Simulation summary

Q: What does r2SCAN meta-GGA give for a complex of the N self-interstitial and substitutional Si on the Ga site in wurtzite GaN (space group P6_3mc) (most stable configuration of each charge state) (remark: not checked against measurements)?
A: The lowest principal value of the elastic dipole (positive if it expands the crystal) (charge +1, Fermi level at the valence band top) is 4.8 eV, the middle principal value of the elastic dipole (positive if it expands the crystal) (charge +1, Fermi level at the valence band top) is 6.7 eV and the highest principal value of the elastic dipole (positive if it expands the crystal) (charge +1, Fermi level at the valence band top) is 16.2 eV.